First-principles data

hydroxylated α-Al2O3(0001), with 15.3 bridging OH per nm², C atom (in a molecule with no bond to the surface; bonded to 3 H and C; one of 6 alike) of intact adsorbed W(NtBu)2(NMe2)2, coverage 0.73 per nm² | r2SCAN on r2SCAN+rVV10 geometries | C Bader charge (ground state) -0.02 e | C Bader charge (core-hole state, incl. hole charge) -1.08 e | extra electrons in the adsorbate's Bader volumes with the core hole relative to the ground state (overestimate of charge transfer) 0.06 | difference between the highest and lowest initial-state C 1s shifts of like atoms 0.17 eV
hydroxylated monoclinic HfO2(-111), with 2.3 terminal OH and 2.3 bridging OH per nm², C atom (bonded to 3 H and C; one of 3 alike) of intact adsorbed tBuOH, coverage 0.76 per nm² | r2SCAN on r2SCAN+rVV10 geometries | C Bader charge (ground state) 0.01 e | C Bader charge (core-hole state, incl. hole charge) -1.09 e | extra electrons in the adsorbate's Bader volumes with the core hole relative to the ground state (overestimate of charge transfer) 0.10